With PBE, we obtain for Pd substituting for Ni in Ni (Fm-3m) (1 in 27) a mean density of states in a window of roughly ±0.4 eV centred on EF of 1.531 states/eV per atom, a spin polarization around the Fermi energy of -68.91 %, a net spin magnetic moment per cell of 17.24 μ_B and a maximum atom-resolved spin moment of 0.670 μ_B.
With r2SCAN+D3(BJ), we obtain for half-Heusler LiZnP (110) (film thickness 10.2 Å) an EA of 2.81 eV.
With PBEsol, we obtain for InGa2Al2P5 (100) (Imm2, orthorhombic) (film thickness 5.9 Å) an EA of 5.11 eV.
Calculations on CdSb (Pbca, orthorhombic) with r2SCAN yield a calculated band gap of 0.31 eV. In the lab, it shows a band gap of 0.45 eV (298 K).
With PBE, we obtain for Si2C (001) (Fd-3m, cubic) (film thickness 6.1 Å) a workfunction of 3.82 eV.
With PBEsol, we obtain for a (001) film of LuN (about 10 Å thick, with Ti for the outermost Lu) a mean density of states in a window of roughly ±0.2 eV centred on EF of 0.308 states/eV per atom.
Calculations on MnP-type PtSi (100) (film thickness 8.4 Å) with PBEsol yield a workfunction of 5.03 eV. In the lab, PtSi (Pnma) shows a work function of 5.4 eV (300 K).
With PBE, we obtain for a neutral Sn vacancy in MgSnN2 (P-6m2) (32-atom cell, from the pure elements) an energy of formation of 5.91 eV.
Calculations on ZnSnO3 (001) (C2/m, monoclinic) (film thickness 7.7 Å) with PBE yield a surface energy per unit area of 0.77 J m⁻².
Calculations on HfTa2C3 (001) (Immm, orthorhombic) (film thickness 19.2 Å) with PET-OMat-S (machine-learned potential) yield a surface energy per unit area of 3.33 J m⁻².
Calculations on the point defect V_Fe[0] in FeNiSb2S2 (Pm, monoclinic) (supercell size: 24 atoms, reference: pure elements) with PBE (remark: doubtful) yield an energy of formation of 0.90 eV.
With LDA, we obtain for Ag3O4 (010) (P21/c, monoclinic) (film thickness 4.6 Å) a calculated band gap of 0.00 eV.
With r2SCAN, we obtain for the point defect N_O (next to 2 Mg) in Mg2CdZnS2O2 (Pm, monoclinic) (dopant: N, 12.5%) a net spin magnetic moment per cell of 0.999 μ_B.
With PET-OMat-S (machine-learned potential), we obtain for the point defect V_Si[0] (next to 1 Ge and 3 Si) in Si7Ge (P-43m, cubic) (supercell of 32 atoms, under germanium-rich conditions) an energy of formation of 3.44 eV.
Calculations on the point defect Nb_W in 2H-WSe2 (substituted fraction x = 1/8) with PBE (remark: doubtful: it includes the strain energy of another functional's geometry) yield an energy of substitution of -0.78 eV.
With LDA, we obtain for B2 RuAl (110) (Pm-3m, cubic) (film thickness 8.5 Å) (remark: doubtful: it includes the strain energy of another functional's geometry) a surface energy per unit area of 2.64 J m⁻².
Calculations on MnSe (001) (Fm-3m, cubic) (film thickness 7.9 Å) with PBEsol (remark: not the ground state) yield an avg. NN distance rNN of 2.601 Å, an extent of the slab's atomic coordinates along the surface normal of 5.612 Å and a min. internuclear distance of 2.577 Å.
With PBE, we obtain for TiRuNiAl (110) (P4mm, tetragonal) (film thickness 4.3 Å) an avg. NN distance rNN of 2.466 Å, an extent of the slab's atomic coordinates along the surface normal of 2.399 Å and a min. internuclear distance of 2.459 Å.
Calculations on TiIrO4 (Cmmm, orthorhombic) with PW91 yield a calculated band gap of 0.00 eV.
Calculations on KRbTa2O6 (C2/m, monoclinic) with PBE (remark: doubtful: it includes the strain energy of another functional's geometry) yield a formation energy of -2.61 eV per atom.
With PBEsol, we obtain for Cd2Hg2S3Se (11-20) (P3m1, trigonal) (film thickness 8.5 Å) a valence band maximum below the vacuum level of 5.90 eV.
With PBEsol, we obtain for VC (P-6m2) an average Fermi velocity of 2.580 10⁵ m/s, a spin polarization around the Fermi energy of -10.78 % and a maximum atom-resolved spin moment of 0.474 μ_B.
Calculations on Ru2GeSi (100) (P21, monoclinic) (film thickness 9.6 Å) with r2SCAN yield a workfunction of 4.63 eV.
With PBEsol, we obtain for MgSiN2 (10-10) (R-3m, rhombohedral) (film thickness 5.7 Å) an avg. NN distance rNN of 1.884 Å, an extent of the slab's atomic coordinates along the surface normal of 5.511 Å and a min. internuclear distance of 1.728 Å.
With WC, we obtain for the (110) surface of WP (I41md) (4.5 Å film) a calculated band gap of 0.00 eV. When bulk WP (B31, Pnma) is measured, the band gap is 0 eV (a metal, no gap).
Calculations on SrCuNiAs2 (I-4m2) with PBEsol yield a cell length a of 4.138 Å, a c-axis length of 10.33 Å, a density of 6.752 g/cm³, an avg. NN distance rNN of 2.569 Å and a min. internuclear distance of 2.404 Å.
Calculations on Co3Si2 (11-20) (P-6m2, hexagonal) (film thickness 3.8 Å) with PBEsol yield an avg. NN distance rNN of 2.279 Å, an extent of the slab's atomic coordinates along the surface normal of 2.259 Å and a min. internuclear distance of 2.279 Å.
With PBEsol, we obtain for ScSiGeNbO8 (I-4m2) an elastic tensor component C33 of 444.9 GPa, an elastic tensor component C44 of 93.87 GPa, a frequency of the highest optical mode at Γ in the computed cell of 1004 cm-1, a ΔH_mix relative to ScSi2NbO8 (I-4m2) and ScGe2NbO8 (I-4m2) of 5.275 meV per atom, a Poisson's ratio (Hill) of 0.309 and a longitudinal acoustic velocity (polycrystalline average) of 8.494 km/s.
Calculations on Cs4ZnCl6 (Im-3m, cubic) with HSE06 yield a calculated largest gap near EF of 5.234 eV and a calculated highest occupied to lowest unoccupied eigenvalue gap of 5.234 eV.
With PBEsol+D3(BJ), we obtain for a freestanding sheet of Bi6Te5SSe3 (remark: doubtful) a valence band maximum below the vacuum level of 5.94 eV.
Calculations on the point defect V_Se[0] (site 2 of 3) in TaWSSe3 (P3m1, trigonal) (24 atoms/cell) with PBE+D3(BJ) (remark: doubtful) yield a mean density of states in a window of roughly ±0.4 eV centred on EF of 0.229 states/eV per atom.
Calculations on Sn2SSe3 (Pc, monoclinic) with TPSS (remark: doubtful) yield a CBM effective mass of 0.34 mₑ.